Computed values

Formula, Symmetry, System, Method, Remark, Result
clean AlN(101̄0) slab, -, "band of the antisymmetric Al-N stretch of N bonded to three Al and Hf (mixed with the Hf-N stretch of N bonded to three Al and Hf; the highest in wavenumber of 3 such; one mode per cell) at the reacting site after the step Hf(NMe2)4 → Hf(NMe2)3* + NMe2*, simulation cell of 0.9 nm²", rev-vdW-DF2, the product may have lower forms, harmonic frequency 764 1/cm
amorphous SiO2 with one OH group to six Si (modelled as Si36O75H6), -, "reaction Si-OH + HBr → Si-Br + H2O of one molecule with one Si-OH bond, at one 1.61 Å bond picked as typical, with the attacked Si bonded to 4 O, and the leaving O to 1 H and 1 Si at an angle of 120° to the bond", transition-state theory on r²SCAN+rVV10, "not checked against measurements; the glass is a bond-switching model; rough, as the saddle's unstable mode wasn't resolved; leaves out any barrier to the bond's final parting; no tunnelling or back reaction", "log10 of the attempt frequency in s⁻¹ at 25 °C, including the zero-point energy factor 11.9; decadic logarithm of the rate coefficient in s⁻¹ for a molecule in the site neighbouring the bond at 400 °C 11.0; reaction rate per bond at 400 °C in equilibrium with a gas reservoir at 1 bar (log10 of the value in s⁻¹) -3.1; log10 of the attempt frequency in s⁻¹ at 400 °C, including the zero-point energy factor 11.9; decadic logarithm of the rate coefficient in s⁻¹ for a molecule in the site neighbouring the bond at 900 °C 11.4; reaction rate per bond at 900 °C in equilibrium with a gas reservoir at 1 bar (log10 of the value in s⁻¹) 0.0"
"θ-TaN(0001), with a full layer of NH in the places of the next N", -, "reaction N-TaCl4* + NH2 → N-TaCl3(NH2)* + Cl (ligand's substitution by a radical; following N-H* + TaCl5 → N-TaCl4* + HCl; the grafted Ta is bonded to one N of the surface), 0.89 nm² cell", transition-state theory on rev-vdW-DF2//r²SCAN+rVV10, not checked against measurements; its electronic state is in doubt; the products lie above the transition state, "log₁₀ of the first-order rate constant for reaction from the adsorbed state, in s⁻¹, at 100 °C 7.4; log₁₀ of the first-order rate constant for reaction from the adsorbed state, in s⁻¹, at 200 °C 8.4; log₁₀ of the first-order rate constant for reaction from the adsorbed state, in s⁻¹, at 300 °C 9.1; log₁₀ of the first-order rate constant for reaction from the adsorbed state, in s⁻¹, at 400 °C 9.6"
gaseous TaBr2, -, name: tantalum dibromide, G0W0@ωB97X-D3(BJ)//ωB97X-D3(BJ), not checked against measurements; a ground state's spin is unsure, "binding energy of occupied level 1 counted down from the HOMO, degenerate levels counted once 8.0 eV; binding energy of occupied level 2 counted down from the HOMO, degenerate levels counted once 8.9 eV; binding energy of occupied level 3 counted down from the HOMO, degenerate levels counted once 11.2 eV; binding energy of occupied level 4 counted down from the HOMO, degenerate levels counted once 11.6 eV; binding energy of occupied level 5 counted down from the HOMO, degenerate levels counted once 11.6 eV; binding energy of occupied level 6 counted down from the HOMO, degenerate levels counted once 13.4 eV"
Cl replacing N in the TiN(001) / a-HfO₂ / TiN(001) stack, -, "interface 1, electrode-side interfacial plane, coordination 5 Ti, 8.6×10^13 cm^-2", LAK, one site in one model; not checked against measurements, "E_f(EF,electrode) relative to molecular Cl₂ and molecular N₂ 2.07 eV"
single Ti adatom on uncoated TaC(100), -, -, transition-state theory on rev-vdW-DF2 with r²SCAN+rVV10's prefactor, "the same calculation in r2SCAN+rVV10 missed its lab check on barriers; functionals disagree on its spin; only a scale, as the barrier is under 3 kT", Γ_hop per path in the easiest direction at 400 °C 1.3e+11 s⁻¹
zinc-blende indium monophosphide, "F4̄3m, no. 216", "S interstitial migration, path: the lowest for long-range travel, charge 0", PBEsol, the same calculation in r2SCAN missed its lab check, "ΔVm (> 0 if the migration barrier rises under compression) 2.9 Å3; dE_m/dε for in-plane biaxial strain, (001) plane (ε > 0 in tension, min. over orientations) -35 meV/%; maximum ∂Em/∂ε_biax over orientations, (001) plane, tensile strain positive 38 meV/%; minimum strain derivative of the migration barrier over orientations, uniaxial stress along [110] (tensile strain positive) -17 meV/%; largest (most positive) strain coefficient of the migration energy among orientations, under uniaxial tension along [110] 49 meV/%"
amorphous In-Ga-Zn-O (In:Ga:Zn = 5:1:3), -, "In atom (bonded to 5 O; 3.71 Å from the defect) at an O vacancy holding one H (charge -1; as H on metal; the missing O was bonded to 2 In and 2 Zn; nearest metals In at 1.6 Å, In at 2.0 Å, Zn at 2.1 Å, Zn at 3.2 Å and Zn at 3.5 Å)", r2SCAN, "not checked against measurements; a learned potential made the glass; metals trap two of the electrons, and in HSE06 such forms are almost never as stable as charge +1; without the cell's charged background, about 0.2 eV higher per unit of positive charge; with the core hole its sign may differ", In 1s BE shift (initial state only) vs. mean In BE of the defect-free film 0.25 eV; initial-state In 1s core-level shift (CLS) from the same atom's binding energy in the pristine structure 0.19 eV